HSE06 on r²SCAN+rVV10 geometries gives rock salt Al0.67Sc0.33N with Mg on 6.25% of the cation sites and compensating vacancies on 2.08% of the N sites (stress-free, one quasi-random Al29Sc16Mg3N47 cell) (remark: this method missed its lab check) a calculated band gap (counting any defect levels) of 1.76 eV.

HSE06 on r²SCAN+rVV10 geometries gives the perovskite phase of SrTiO$_{3}$ ((111) film clamped to the lattice of SrIrO3, space group Cc) (remark: not checked against measurements) a calculated band gap of 3.54 eV.

r2SCAN gives hexagonal GaN (layered, basal planes fixed flat) with 18.8% Be cation-site occupancy and a compensating N-site vacancy fraction of 6.25% (stress-free, one quasi-random Ga39Be9N45 cell) (remark: the same calculation in HSE06 missed its lab check) a calculated band gap (counting any defect levels) of 1.40 eV.

PBEsol predicts that a perovskite (SrTiO$_{3}$)_4 cell with In occupying 1 and Ta occupying 1 of the Ti positions (lowest arrangement found, stress-free, space group P1) (remark: not checked against measurements) has a calculated band gap of 2.51 eV.

HSE06 on r²SCAN+rVV10 geometries predicts that polar orthorhombic (Pca21) Hf$_{0.5}$Zr$_{0.5}$O$_{2}$ ((111) film at +1% biaxial strain, one quasi-random Hf16Zr16O64 cell) (remark: not checked against measurements) has a calculated band gap of 5.68 eV.

HSE06 on r²SCAN+rVV10 geometries predicts that Ba-doped polar orthorhombic HfO$_{2}$ (Pca2₁) with Ba on 3.12% of cation sites and charge-compensating vacancies on 1.56% of O sites ((001) film at -1% biaxial strain, one quasi-random Hf31BaO63 cell, uniform polarization reversal with oxygen crossing the cation planes, through Pbcm) has a calculated band gap (at the transition state) of 5.17 eV.

r2SCAN predicts that Zn-doped polar orthorhombic HfO$_{2}$ (Pca2₁) with Zn on 9.38% of cation sites and charge-compensating vacancies on 4.69% of O sites (stress-free, one quasi-random Hf29Zn3O61 cell) (remark: not checked against measurements) has a calculated band gap (counting any defect levels) of 3.93 eV.

HSE06 gives tetragonal (P42/nmc) HfO$_{2}$ with uncompensated O vacancies on 4.69% of the O sites (stress-free, Hf32O61 cell) (remark: not checked against measurements) a calculated band gap (counting any defect levels) of 2.06 eV.

DD-PBE0 on r²SCAN+rVV10 geometries predicts that anatase-phase TiO$_{2}$ with 2 Mg substituted for Ti and 2 O atoms removed in a cell of 8 formula units (lowest arrangement found, stress-free, space group P21) (remark: not checked against measurements; the anatase cell is probably only metastable; the anatase cell is partly reconstructed) has a calculated band gap of 5.31 eV.

HSE06 on r²SCAN+rVV10 geometries predicts that antipolar orthorhombic (Pbca) ZrO2 with In on 12.5% of the cation sites and Ta on 12.5% of the cation sites (stress-free, one quasi-random Zr24In4Ta4O64 cell) (remark: not checked against measurements) has a calculated band gap (counting any defect levels) of 5.12 eV.

HSE06 on r²SCAN+rVV10 geometries gives wz-AlN with a cation-site La concentration of 33.3% ((0001) film at +1% biaxial strain, one quasi-random Al32La16N48 cell) (remark: this method missed its lab check) a calculated band gap (counting any defect levels) of 2.86 eV.

HSE06 on r²SCAN+rVV10 geometries gives La-doped rutile TiO$_{2}$ with 1 La replacing Ti and 1 interstitial H per 8 formula units (lowest arrangement found, stress-free, space group P1) (remark: not checked against measurements; the rutile cell is partly reconstructed) a calculated band gap of 4.22 eV.